DFT results

K2TaNbO6 (potassium tantalum niobium oxide) (space group Pmm2, #25) by PBE -> ΔHf -2.6 eV/atom
Co-Ag-Al compound CoAgAl2 (space group P4/mmm, #123), +1% uniaxial strain along [001] by r2SCAN -> minimum optical phonon frequency ω_min at the Γ point (imaginary modes negative) 88.73 1/cm